[RPBE//rev-vdW-DF2] CH3C(CH3)NCHCH2 on Al-terminated Ni2Al3(10-11) (remark: the same calculation in rev-vdW-DF2 missed its lab check): E_ads (negative if bound) = -1.65 eV, energy of formation from CH4(g), NH3(g) and H2(g) = 4.85 eV
[rev-vdW-DF2] Ir(C2H4)2(acac) adsorbed on Ir(211) precovered with 2.2 Si per nm², 1.82 nm² cell, acac: acetylacetonate (remark: this method missed its lab check on clean surfaces; an adsorbed state may be short-lived): E_ads (negative if bound) = -3.62 eV
[ωB97M-V//r2SCAN+rVV10] CH4 on wurtzite ZnO(0001) fluorinated with 5.6 nm⁻² bridging F, molecular adsorbate, areal density 0.92 nm⁻² (remark: not checked against measurements; the slab has an unscreened polarization field): adsorption energy E_ads (negative = exothermic) = -0.33 eV
[RPBE//rev-vdW-DF2] SiH2I2 adsorbed on Si-terminated Mo3Si(110) precovered with 8.9 Cl per nm², slab cell with a surface area of 1.35 nm² (remark: the same calculation in rev-vdW-DF2 missed its lab check on clean surfaces; it may split as it lands): E_ads (negative if bound) = 0.20 eV
[ωB97M-V//r2SCAN+rVV10] NO/hydroxylated m-HfO2(001), bridging OH density 7.6 nm⁻², molecular adsorbate, areal density 0.95 nm⁻² (remark: not checked against measurements): adsorption energy E_ads (negative = exothermic) = -0.33 eV
[RPBE//rev-vdW-DF2] additional I adatom on Al/Ir-terminated IrAl(110) already covered with 4.9 I per nm², slab cell with a surface area of 1.02 nm² (remark: the same calculation in rev-vdW-DF2 missed its lab check on clean surfaces): E_ads (negative if bound) = -1.54 eV, weakening of adsorption relative to the clean surface (positive if weaker) = 0.79 eV
[rev-vdW-DF2] PtF6 on Pt(111) (remark: this method missed its lab check): E_ads (negative if bound) = -3.24 eV, E_f [reference phases: Pt(s), HF(g), H2(g)] = 5.33 eV
[optB88-vdW//rev-vdW-DF2] CH3CH(CH3)OH on F/Ru(0001) at an F precoverage of 11.8 atoms/nm², slab cell with a surface area of 1.02 nm² (remark: the same calculation in rev-vdW-DF2 missed its lab check on clean surfaces): E_ads (negative if bound) = -1.68 eV, weakening of adsorption relative to the clean surface (positive if weaker) = -0.72 eV